NaEuRhH6 in F-43m by r²SCAN → net magnetization 0.83 T, spin polarisation P(E<sub>F</sub>) 87 %
Pd<sub>2</sub>RhFe<sub>2</sub> in C2/m, monoclinic by r²SCAN → net magnetization 1.35 T, spin polarisation P(E<sub>F</sub>) -52 %
Ba<sub>4</sub>KCl<sub>10</sub> in C2/m, monoclinic by r2SCAN+rVV10 → net magnetization 0.024 T
TaGdRa<sub>2</sub>O<sub>6</sub> in Fm-3m, cubic by r²SCAN → net magnetization 0.51 T
Ir<sub>2</sub>Eu<sub>3</sub>H<sub>12</sub> in P-3m1, trigonal by r²SCAN → net magnetization 1.29 T
Fe4Co in Fmmm by r²SCAN → net magnetization 2.51 T, spin polarisation P(E<sub>F</sub>) -46 %
CuCo in P3m1, trigonal by r²SCAN → net magnetization 0.95 T, spin polarisation P(E<sub>F</sub>) -46 %
CoSn<sub>2</sub>V<sub>3</sub>P<sub>6</sub>O<sub>24</sub> in P1, triclinic by r2SCAN+U → net magnetization 0.15 T
RbMn4O8 in C2/m by r2SCAN+U → net magnetization 1.06 T, spin polarisation P(E<sub>F</sub>) 100 %
FeCoIrZn in F-43m by r²SCAN → net magnetization 1.13 T, spin polarisation P(E<sub>F</sub>) -57 %
CrCo5 in C2/m by r²SCAN → net magnetization 0.93 T, spin polarisation P(E<sub>F</sub>) -65 %
Zn<sub>7</sub>Co<sub>5</sub>Mg in Imm2, orthorhombic by r²SCAN → net magnetization 0.48 T, spin polarisation P(E<sub>F</sub>) 26 %
Rh<sub>4</sub>Ni<sub>5</sub>Fe<sub>2</sub> in C2/m, monoclinic by r²SCAN → net magnetization 1.17 T, spin polarisation P(E<sub>F</sub>) -57 %
ZnRh<sub>2</sub>Ni<sub>5</sub> in Fmmm, orthorhombic by r²SCAN → net magnetization 0.62 T, spin polarisation P(E<sub>F</sub>) -41 %
Li6Zr6HCl18 in P1 by r²SCAN → net magnetization 0.018 T
Sn<sub>2</sub>Ir<sub>3</sub>Ti<sub>2</sub> in R3m, rhombohedral by r²SCAN → net magnetization 0.096 T, spin polarisation P(E<sub>F</sub>) 97 %
Ti6Co7Al16 in Fm-3m by r²SCAN → net magnetization 0.11 T, spin polarisation P(E<sub>F</sub>) -51 %
AlAu<sub>4</sub>Ti<sub>3</sub> in I4/mmm, tetragonal by r²SCAN → net magnetization 0.19 T, spin polarisation P(E<sub>F</sub>) 15 %
Co3Ni in I4/mmm by r²SCAN → net magnetization 1.70 T, spin polarisation P(E<sub>F</sub>) -61 %
HgNaRb<sub>2</sub>F<sub>6</sub> in I4/mmm, tetragonal by r²SCAN → net magnetization 0.069 T
PuRb<sub>3</sub>Cs<sub>2</sub>O<sub>6</sub> in C2/m, monoclinic by r2SCAN+U → net magnetization 0.044 T
UPaO<sub>4</sub> in I4<sub>1</sub>/amd, tetragonal by r2SCAN+U → net magnetization 0.42 T
CaLa5Zn4 in P4/mmm by r²SCAN → net magnetization 0.005 T, spin polarisation P(E<sub>F</sub>) 1 %
NbCe<sub>4</sub>O<sub>10</sub> in R-3m, rhombohedral by r2SCAN+U → net magnetization 0.060 T, spin polarisation P(E<sub>F</sub>) 97 %
CoBiTlF<sub>6</sub> in P3, trigonal by r2SCAN+U → net magnetization 0.23 T
AmAgBaSe<sub>3</sub> in Cmcm, orthorhombic by r2SCAN+rVV10 → net magnetization 0.43 T, spin polarisation P(E<sub>F</sub>) 100 %
Y<sub>6</sub>C<sub>2</sub>I<sub>7</sub> in C2/m, monoclinic by r2SCAN+rVV10 → net magnetization 0.018 T, spin polarisation P(E<sub>F</sub>) -4 %
VYNa<sub>2</sub>F<sub>8</sub> in Cmmm, orthorhombic by r2SCAN+U → net magnetization 0.14 T
CsTlV2Br8 in R-3 by r2SCAN+U+rVV10 → net magnetization 0.11 T
NbTaSc<sub>2</sub>Ge<sub>2</sub> in P-4m2, tetragonal by r²SCAN → net magnetization 0.12 T, spin polarisation P(E<sub>F</sub>) 26 %
ReAgCl<sub>6</sub> in R-3, rhombohedral by r²SCAN → net magnetization 0.12 T, spin polarisation P(E<sub>F</sub>) 100 %
IrRhVMg in F-43m, cubic by r²SCAN → net magnetization 0.21 T, spin polarisation P(E<sub>F</sub>) 98 %